Relaxed structures from a DFT study of Ca on Ga's site in Ga7AlAs8 (F-43m)

They can include metastable forms and reference structures, such as a clean host or a free molecule. Learned potentials proposed many of the starting structures, and made any amorphous part.

A periodic cell (Al4As32CaGa27, net moment 1 μB), relaxed in HSE06 with forces of up to 0.15 eV/Å left:
64
Lattice="0 11.3396 0 -11.3396 0 0 0 0 11.3396" pbc="T T T"
Al -5.684 0.005 0.013
Ga -8.525 2.915 0.011
Al -11.309 5.641 0.038
Ga -8.514 8.528 0.005
Ga -2.834 8.498 0.006
As -1.712 1.22 1.108
As -7.092 1.45 1.4
As -9.954 4.232 1.444
As -4.256 4.298 1.425
As -7.11 7.091 1.417
As -1.406 7.085 1.415
As -4.308 9.87 1.408
As -9.94 9.964 1.425
Ga -5.664 2.848 2.822
Ga -8.539 5.656 2.788
Ga -5.671 8.445 2.837
Ga 0 8.511 2.832
Ga -8.41 11.301 2.833
Ga -2.921 11.306 2.806
Ca -0.001 2.32 2.924
Ga -2.814 5.688 2.869
As -7.062 4.297 4.229
As -1.417 4.28 4.247
As -9.927 7.082 4.239
As -1.403 9.972 4.23
As -4.242 1.451 4.251
As -4.244 7.093 4.266
As -7.038 9.868 4.26
As -9.563 1.131 4.624
Ga -5.655 0.015 5.649
Ga -0.044 5.688 5.646
Ga -8.426 2.945 5.731
Ga -2.833 2.919 5.661
Al -5.663 5.687 5.681
Ga -8.512 8.494 5.665
Ga -2.828 8.542 5.653
Al -11.329 11.275 5.775
As -7.061 1.416 7.102
As -1.42 1.448 7.068
As -9.939 4.301 7.089
As -4.278 4.256 7.102
As -7.09 7.094 7.093
As -1.428 7.108 7.073
As -9.913 9.858 7.15
As -4.248 9.94 7.081
Ga -8.513 0.012 8.509
Ga -2.821 0.019 8.49
Ga -11.336 2.845 8.495
Ga -5.675 2.849 8.511
Ga -8.511 5.694 8.526
Ga -2.845 5.69 8.484
Ga -11.337 8.441 8.523
Ga -5.668 8.517 8.502
As -9.913 1.447 9.923
As -4.285 1.405 9.896
As -7.082 4.259 9.911
As -1.406 4.292 9.896
As -4.258 7.093 9.921
As -7.09 9.935 9.921
As -1.43 9.871 9.874
As -9.932 7.077 9.962
Ga -2.912 2.929 11.249
Ga -0.015 11.311 11.249
Ga -5.691 5.689 11.337

A periodic cell (Al4As32CaGa27, charge -1), relaxed in HSE06:
64
Lattice="0 11.3396 0 -11.3396 0 0 0 0 11.3396" pbc="T T T"
Al -5.677 -0.001 0.003
Ga -5.665 5.666 0.001
As -1.552 1.288 1.258
As -9.794 4.387 1.281
As -7.09 1.422 1.411
As -4.238 4.254 1.416
As -7.063 7.11 1.407
As -1.415 7.088 1.414
As -9.923 9.938 1.412
As -4.283 9.894 1.406
Ga -5.668 2.84 2.829
Ga -8.477 5.7 2.8
Ga -11.332 8.508 2.831
Ga -5.666 8.497 2.83
Ga -2.865 11.312 2.789
Ca -11.327 2.779 2.881
Ga -2.866 5.715 2.857
Ga -8.458 11.306 2.853
As -4.235 1.429 4.24
As -7.09 4.259 4.247
As -7.046 9.896 4.25
As -1.407 9.942 4.238
As -9.917 7.083 4.252
As -4.282 7.112 4.26
As -9.747 1.236 4.432
As -1.545 4.405 4.376
Ga -5.654 0.012 5.657
Ga -8.459 2.816 5.7
Ga -2.863 2.879 5.694
Al -5.675 5.665 5.669
Ga -0.027 5.714 5.7
Ga -8.504 8.511 5.663
Ga -2.826 8.519 5.651
Al -11.309 11.295 5.713
As -7.048 1.42 7.111
As -1.406 1.429 7.066
As -9.922 4.257 7.07
As -4.283 4.261 7.114
As -7.088 7.087 7.082
As -1.421 7.126 7.109
As -9.921 9.886 7.123
As -4.245 9.928 7.078
Ga -8.503 0.005 8.498
Ga -2.827 0.016 8.487
Ga -11.333 2.839 8.499
Ga -5.665 2.836 8.511
Ga -8.511 5.672 8.502
Ga -2.83 5.671 8.501
Ga -11.332 8.492 8.515
Ga -5.668 8.51 8.497
As -9.919 1.418 9.923
As -4.282 1.407 9.897
As -7.064 4.26 9.896
As -1.414 4.255 9.921
As -9.928 7.094 9.914
As -4.253 7.089 9.919
As -7.089 9.925 9.921
As -1.421 9.899 9.881
Ga -2.869 2.814 11.291
Ga -8.476 2.867 11.308
Al -11.319 5.687 11.322
Ga -8.511 8.506 11.337
Ga -2.83 8.507 11.336
Ga -0.027 11.308 11.292

A periodic cell (Al4As32CaGa27, net moment 1 μB), relaxed in DD-RSH-CAM:
64
Lattice="0 11.3396 0 -11.3396 0 0 0 0 11.3396" pbc="T T T"
Al -5.682 0.004 0.012
Ga -8.525 2.908 0.009
Al -11.316 5.645 0.043
Ga -8.516 8.53 0.003
Ga -2.836 8.504 0.002
As -1.715 1.219 1.104
As -7.084 1.447 1.398
As -9.961 4.23 1.442
As -4.262 4.298 1.422
As -7.116 7.089 1.413
As -1.411 7.091 1.413
As -4.314 9.871 1.409
As -9.936 9.969 1.424
Ga -5.663 2.846 2.826
Ga -8.546 5.66 2.79
Ga -5.67 8.434 2.836
Ga -11.336 8.514 2.829
Ga -8.407 11.302 2.832
Ga -2.918 11.304 2.807
Ca -11.337 2.297 2.924
Ga -2.816 5.686 2.864
As -7.061 4.303 4.227
As -1.415 4.277 4.245
As -9.925 7.093 4.246
As -1.399 9.97 4.232
As -4.241 1.444 4.25
As -4.238 7.087 4.274
As -7.031 9.866 4.257
As -9.561 1.124 4.634
Ga -0.039 5.687 5.646
Ga -5.66 0.018 5.652
Ga -2.835 2.915 5.661
Ga -8.424 2.95 5.732
Al -5.664 5.687 5.68
Ga -8.508 8.503 5.669
Ga -2.83 8.547 5.657
Al -11.334 11.273 5.773
As -7.063 1.419 7.106
As -1.418 1.442 7.066
As -9.936 4.301 7.094
As -4.277 4.265 7.099
As -7.084 7.093 7.088
As -1.43 7.106 7.066
As -4.253 9.944 7.083
As -9.922 9.858 7.152
Ga -8.512 0.009 8.507
Ga -2.824 0.021 8.492
Ga -11.336 2.843 8.493
Ga -5.672 2.85 8.511
Ga -8.506 5.697 8.525
Ga -2.843 5.695 8.486
Ga 0.001 8.431 8.525
Ga -5.67 8.521 8.502
As -9.913 1.444 9.918
As -4.288 1.404 9.902
As -7.083 4.259 9.912
As -1.399 4.297 9.896
As -4.26 7.097 9.919
As -7.086 9.939 9.925
As -1.429 9.873 9.868
As -9.933 7.069 9.969
Ga -2.911 2.936 11.247
Ga -0.012 11.31 11.248
Ga -5.692 5.693 11.334

A periodic cell (Al4As32CaGa27, charge -1), relaxed in DD-RSH-CAM with forces of up to 0.11 eV/Å left:
64
Lattice="0 11.3396 0 -11.3396 0 0 0 0 11.3396" pbc="T T T"
Ga -5.665 5.665 0.001
Al -5.678 11.338 0.004
As -1.545 1.295 1.262
As -9.804 4.384 1.284
As -7.088 1.421 1.409
As -4.237 4.254 1.416
As -7.065 7.108 1.408
As -1.412 7.087 1.411
As -9.923 9.939 1.412
As -4.284 9.898 1.405
Ga -5.666 2.84 2.829
Ga -8.481 5.698 2.802
Ga -11.331 8.508 2.831
Ga -5.666 8.496 2.83
Ga -2.862 11.316 2.791
Ca -11.324 2.777 2.882
Ga -2.864 5.714 2.854
Ga -8.46 11.307 2.851
As -4.234 1.429 4.24
As -7.088 4.261 4.247
As -7.047 9.898 4.249
As -1.404 9.945 4.239
As -9.917 7.083 4.252
As -4.284 7.107 4.262
As -9.755 1.236 4.432
As -1.538 4.4 4.369
Ga -5.654 0.013 5.657
Ga -8.462 2.819 5.699
Ga -2.86 2.878 5.691
Al -5.676 5.664 5.67
Ga -0.025 5.713 5.698
Ga -8.505 8.512 5.662
Ga -2.825 8.518 5.65
Al -11.312 11.294 5.713
As -7.048 1.421 7.11
As -1.404 1.428 7.063
As -9.922 4.257 7.069
As -4.283 4.261 7.109
As -7.086 7.085 7.079
As -1.421 7.125 7.108
As -9.924 9.889 7.12
As -4.244 9.928 7.078
Ga -8.504 0.007 8.497
Ga -2.826 0.017 8.488
Ga -11.332 2.838 8.499
Ga -5.665 2.837 8.512
Ga -8.511 5.671 8.503
Ga -2.83 5.672 8.499
Ga -11.332 8.492 8.516
Ga -5.667 8.509 8.498
As -9.918 1.418 9.923
As -4.283 1.404 9.902
As -7.066 4.259 9.898
As -1.411 4.258 9.921
As -9.932 7.09 9.919
As -4.253 7.088 9.92
As -7.087 9.927 9.922
As -1.421 9.9 9.882
Ga -2.866 2.817 11.293
Ga -8.48 2.865 11.31
Al -11.323 5.685 11.324
Ga -8.512 8.505 11.338
Ga -2.83 8.508 11.335
Ga -0.025 11.309 11.294
